Formula  Space group  Method  Net magnetic moment [μB/atom]
Eu4OI6  P63mc  r2SCAN+rVV10  2.5